Computed values

crystal & symmetry & case & theory & result \\
\hline
La2AgPb & P4/mmm & at 6 GPa & DFT-PBE & average electron speed at the Fermi level 3.675 10⁵ m/s \\
orthorhombic AlIn$_2$As$_2$Sb & Imm2 & [010]–[001] shear strain: +0.75% & DFT-PBE & average nearest-neighbor distance 2.630 angstrom; shortest Al–neighbor distance in the first coordination shell 2.548 angstrom; longest Al–neighbour distance in the first coordination sphere 2.678 angstrom \\